Within optB88-vdW//rev-vdW-DF2, the reaction Al(CH3)* → Al* + CH3* on Al/Ru-terminated RuAl(110) (remark: this method puts whole depositions too far uphill) is found to have a reaction energy for separately adsorbed reactants and products of 0.43 eV.
Within r²SCAN+rVV10, the reaction O-SiHCl2* + O → O-SiCl2* + OH (hydrogen abstraction by a radical; following O-H* + SiHCl3 → O-SiHCl2* + HCl; the grafted Si is bonded to one O of the surface) on α-cristobalite SiO₂(101) surface with 4.9 single silanol groups/nm² (cell area 1.63 nm²) (remark: not checked against measurements; other bonds change too) is found to have an energy of the separated products relative to the separated reactants of -0.69 eV.